Nb2VSi2 [P4/mbm, #127]
functional: DFT (r2SCAN)
plasma frequency: 2.83 eV
rms Fermi velocity: 3.42 ×10⁵ m/s
resistivity times mean free path: 22.4 ×10⁻¹⁶ Ω m²
lowest plasma frequency: 2.76 eV
highest plasma frequency: 2.96 eV
resistivity times mean free path along best axis: 21.1 ×10⁻¹⁶ Ω m²

DyAl3 [R-3m]
functional: DFT (r2SCAN)
plasma frequency: 4.26 eV
rms Fermi velocity: 6.74 ×10⁵ m/s
resistivity times mean free path: 19.1 ×10⁻¹⁶ Ω m²
lowest plasma frequency: 4.25 eV
highest plasma frequency: 4.27 eV
resistivity times mean free path along best axis: 19.0 ×10⁻¹⁶ Ω m²

Sc12Ni6Sn [Im-3, #204]
functional: DFT (r2SCAN)
plasma frequency: 1.74 eV
rms Fermi velocity: 1.45 ×10⁵ m/s
resistivity times mean free path: 27.6 ×10⁻¹⁶ Ω m²
spin polarisation of current: 14 %

TaCrB3 [Cmcm]
functional: DFT (r2SCAN)
plasma frequency: 2.82 eV
rms Fermi velocity: 2.67 ×10⁵ m/s
resistivity times mean free path: 18.9 ×10⁻¹⁶ Ω m²
lowest plasma frequency: 2.72 eV
highest plasma frequency: 2.97 eV
resistivity times mean free path along best axis: 17.3 ×10⁻¹⁶ Ω m²

BaW2P2 [I4/mmm, #139]
functional: DFT (r2SCAN)
plasma frequency: 2.93 eV
rms Fermi velocity: 4.00 ×10⁵ m/s
resistivity times mean free path: 24.4 ×10⁻¹⁶ Ω m²
lowest plasma frequency: 1.14 eV
highest plasma frequency: 3.50 eV
resistivity times mean free path along best axis: 17.4 ×10⁻¹⁶ Ω m²

Pd2AsO4 [P-1, #2]
functional: DFT (r2SCAN)
plasma frequency: 1.82 eV
rms Fermi velocity: 2.41 ×10⁵ m/s
resistivity times mean free path: 50.9 ×10⁻¹⁶ Ω m²
lowest plasma frequency: 0.53 eV
highest plasma frequency: 3.03 eV
resistivity times mean free path along best axis: 22.5 ×10⁻¹⁶ Ω m²

LaTaCo [P4/nmm, #129]
functional: DFT (r2SCAN)
plasma frequency: 4.74 eV
rms Fermi velocity: 4.79 ×10⁵ m/s
resistivity times mean free path: 11.0 ×10⁻¹⁶ Ω m²
lowest plasma frequency: 4.53 eV
highest plasma frequency: 4.84 eV
resistivity times mean free path along best axis: 10.7 ×10⁻¹⁶ Ω m²

La2Ir2Al3 [C2/m, #12]
functional: DFT (r2SCAN)
plasma frequency: 3.68 eV
rms Fermi velocity: 4.77 ×10⁵ m/s
resistivity times mean free path: 18.6 ×10⁻¹⁶ Ω m²
lowest plasma frequency: 2.76 eV
highest plasma frequency: 4.42 eV
resistivity times mean free path along best axis: 13.9 ×10⁻¹⁶ Ω m²